A nanosheet of WSSe was studied in DFT (PBEsol), where its electron affinity equals 3.68 eV.

Within r2SCAN meta-GGA, the (11-20) surface of BaAgAs (P63/mmc) (4.6 Å film) is found to have an electron affinity of 2.44 eV.

A nanosheet of GST124 (GeSb2Te4) (R3m) (1L) was studied in DFT-LDA (remark: doubtful), where its electron affinity equals 4.91 eV.

Within r2SCAN meta-GGA, the (11-20) surface of SrZn2AsSb (P3m1) (8.7 Å film) is found to have an electron affinity of 2.90 eV.

Within DFT (PBEsol), the (11-20) surface plane of BAlAsBi (R3m) (slab thickness = 3.9 Å) is found to have an electron affinity of 3.94 eV.

Within DFT (PBEsol), the (001) surface plane of wulfenite (lead molybdate) (slab thickness = 6.0 Å) is found to have an electron affinity of 4.08 eV.

Within revTPSS, the (11-20) surface plane of Sn3Se2Te (P-3m1) (slab thickness = 8.7 Å) is found to have an electron affinity of 3.77 eV.

Within r2SCAN meta-GGA, a nanosheet of W5S6Se4 (Cm) (2L) (remark: doubtful) is found to have an electron affinity of 3.83 eV.

The (100) surface plane of PbFBr (P4/nmm) (slab thickness = 10.4 Å) was studied in rev-vdW-DF2, where its electron affinity equals 3.38 eV.

Within DFT (PBE), the (11-20) surface plane of NbTaLi2O6 (R-3) (slab thickness = 5.2 Å) (remark: doubtful: the cells may differ in a second way, such as a distortion that only some of them made, so their differences needn't come from the stated change) is found to have an electron affinity of 3.02 eV.

The (10-10) surface plane of wurtzite tin carbide (P63mc) (H-terminated 9.2 Å slab) was studied in DFT (PBEsol), where its electron affinity equals 2.61 eV.

The (100) surface plane of Y4SeSTe4 (Imm2) (slab thickness = 8.9 Å) was studied in DFT-LDA, where its electron affinity equals 3.88 eV.

Within DFT-LDA, a slab model of the (110) surface of mercury sulfide (HgS) (slab thickness of about 12 Å) is found to have an electron affinity of 5.34 eV.

Within DFT (PBEsol), the (100) surface plane of Sc4AlN5 (I4/m) (slab thickness = 10.4 Å) is found to have an electron affinity of 3.22 eV.

The (100) surface plane of θ-alumina (slab thickness = 5.8 Å) was studied in DFT (PBE), where its electron affinity equals 2.72 eV. When Al2O3 (phase not stated) is measured, the electron affinity is 1 eV.

Within DFT (PBE), the (100) surface of MgSiO3 (C2/m) (5.2 Å film) is found to have an electron affinity of 3.35 eV.

Within DFT (PBE), the (11-20) surface of Al4P2AsSb (R3m) (4.1 Å film) is found to have an electron affinity of 3.71 eV.

The (11-20) surface plane of ScInNP (R3m) (slab thickness = 3.8 Å) was studied in DFT (PBEsol), where its electron affinity equals 3.44 eV.

Within DFT (PBE), the (100) surface plane of SnSiO4 (P-421m) (slab thickness = 4.5 Å) is found to have an electron affinity of 5.40 eV.

The (100) surface plane of CuKS2 (Cmcm) (slab thickness = 10.8 Å) was studied in DFT (PBEsol), where its electron affinity equals 4.28 eV.

Within rev-vdW-DF2, the (110) surface plane of AlScN2 (P4/mmm) (slab thickness = 8.7 Å) is found to have an electron affinity of 2.54 eV.

Within vdW-DF-C09, the (001) surface of LaYO3 (C2/m) (17.2 Å film) is found to have an electron affinity of 1.30 eV.

Within DFT-LDA, the (11-20) surface plane of Li5Cl3Br2 (R-3m) (slab thickness = 5.4 Å) is found to have an electron affinity of 2.13 eV.

Within DFT (PBE), the (11-20) surface plane of AlGaSb2 (R3m) (slab thickness = 4.4 Å) is found to have an electron affinity of 3.81 eV.

The (010) surface plane of H-lanthanum borate (slab thickness = 5.1 Å) was studied in HSE06+D3(BJ), where its electron affinity equals 2.38 eV.

The (100) surface plane of ferroelectric orthorhombic hafnium oxide (slab thickness = 7.8 Å) was studied in DFT (PBE), where its electron affinity equals 2.94 eV. Measurements on HfO2 (phase not stated) find an electron affinity of 2.7 eV.

Within vdW-DF2, the (100) surface plane of hafnium germanate (HfGeO4) (Cmmm) (slab thickness = 12.9 Å) is found to have an electron affinity of 7.00 eV.

The (010) surface plane of Ge3SSeTe (Cm) (slab thickness = 8.0 Å) was studied in DFT-LDA, where its electron affinity equals 4.13 eV.

Within DFT (PBEsol), the (010) surface plane of Ge2N2O (Cmc21) (slab thickness = 8.8 Å) is found to have an electron affinity of 4.90 eV.

Within DFT (PBE), the (100) surface of Li2CaGeO4 (I-42m) (5.1 Å film) is found to have an electron affinity of 3.42 eV.

Within HSE06@PBE, the (100) surface plane of lithium metagermanate (Li2GeO3) (Cmc21) (slab thickness = 4.8 Å) is found to have an electron affinity of 1.95 eV.

Within vdW-DF-cx, a nanosheet of portlandite (CaH2O2) (3L) is found to have an electron affinity of 0.77 eV.